CSY₂ in R-3m, rhombohedral, neutral interstitial copper atom (Cuᵢ), relative to the pure elements, supercell of 28 atoms
functional: DFT-r2SCAN
formation enthalpy: 2.3 eV

PdPtSi in Cm, monoclinic, neutral platinum vacancy (V_Pt) (4-fold site), relative to the pure elements, supercell of 27 atoms
functional: SevenNet-0 (machine-learned potential)
remark: doubtful: it relaxed to a cell whose proportions differ from the given one's by over 8%
formation enthalpy: 1.2 eV

Hf2Zr2TaS10 in P-3m1, neutral S vacancy (site 2 of 5), 45-atom cell, from the pure elements
functional: r2SCAN+D3(BJ)
formation enthalpy: 2.8 eV

Ga₂Se₂SrTe₂ in Cccm, orthorhombic, neutral strontium-on-tellurium antisite defect (Sr_Te), relative to the pure elements, supercell of 28 atoms
functional: PBEsol+D3
remark: doubtful: it includes the strain energy of another functional's geometry
formation enthalpy: 0.4 eV

ordered In₀.₅Ga₀.₅Se₀.₅Te₀.₅ in R3m, rhombohedral, neutral gallium vacancy (V_Ga) (next to 1 In and 3 Se), relative to the pure elements, supercell of 32 atoms
functional: r2SCAN+D3(BJ)
formation enthalpy: 2.3 eV

LaPdAgSn2 in P4/nmm, neutral H interstitial, 30-atom cell, from the pure elements
functional: r2SCAN+SOC
remark: doubtful: it includes the strain energy of another functional's geometry
formation enthalpy: 0.4 eV

As₃CdCsMg₃ in Pmm2, orthorhombic, neutral magnesium vacancy (V_Mg) (site 1 of 3), relative to the pure elements, supercell of 32 atoms
functional: r2SCAN+SOC
remark: doubtful: it includes the strain energy of another functional's geometry
formation enthalpy: 3.2 eV

PdRh₅Se₈ in I-4m2, tetragonal, neutral rhodium vacancy (V_Rh) (4-fold site), relative to the pure elements, supercell of 28 atoms
functional: DFT-r2SCAN
formation enthalpy: 0.7 eV

ordered In₀.₂₅Ga₀.₇₅P₀.₅As₀.₅ in Pmm2, orthorhombic, neutral phosphorus vacancy (V_P) (next to 2 Ga and 2 In), relative to the pure elements, supercell of 32 atoms
functional: AM05
remark: doubtful: it includes the strain energy of another functional's geometry
formation enthalpy: 2.7 eV

Al₃Ge₂PtY₃ in P-62m, hexagonal, neutral germanium-on-aluminum antisite defect (Ge_Al), relative to the pure elements, supercell of 27 atoms
functional: DFT-HSE06
remark: doubtful: it includes the strain energy of another functional's geometry
formation enthalpy: 0.8 eV

Ge₂Si in C2, monoclinic, neutral germanium vacancy (V_Ge) (site 4 of 4), in the silicon-rich limit, using a cell of 24 atoms
functional: DFT-HSE06
remark: doubtful: it includes the strain energy of another functional's geometry
formation enthalpy: 3.1 eV

ordered PbS₀.₂₅Se₀.₂₅Te₀.₅ in R-3m, rhombohedral, neutral tellurium-on-lead antisite defect (Te_Pb) (next to 3 Se and 3 Te), relative to the pure elements, supercell of 32 atoms
functional: MS-B86bl
remark: doubtful: it includes the strain energy of another functional's geometry
formation enthalpy: 1.9 eV